Computed values

Calculations on SeO (Ama2) with r2SCAN+D4 yield a calculated Eg (direct) of 0.800 eV.

Calculations on the indium titanium oxide In2Ti2O7 (C2/m) ((001) biaxial strain, ε = -1%) with BLYP yield a calculated Eg (direct) of 3.357 eV.

With LDA, we obtain for Mg2CdZn4O7 (R3m) a calculated Eg (direct) of 0.611 eV.

With HSE06, we obtain for Ga2CS (I-42d) a calculated Eg (direct) of 2.545 eV and a hole effective mass (harmonic mean over directions) of 0.348 m0.

Calculations on Al3B3P4As2 (P3m1) with HSE06 yield a calculated Eg (direct) of 1.440 eV, a hole effective mass (harmonic mean over directions) of 0.344 m0, a G_VRH of 71.99 GPa, an E_VRH of 176.4 GPa, a C11 of 199.6 GPa and a C12 of 47.94 GPa.

With r²SCAN, we obtain for CsLaO2 (R-3m) a calculated Eg (direct) of 2.959 eV.

Calculations on C5H4F2OS2 (C2/c) (+1% biaxial strain in the (100) plane) with RS-DDH yield a calculated Eg (direct) of 6.408 eV.

Calculations on Sr3GeO (Pnma) (+0.75% biaxial strain in the (001) plane) with mBJ yield a calculated Eg (direct) of 0.773 eV.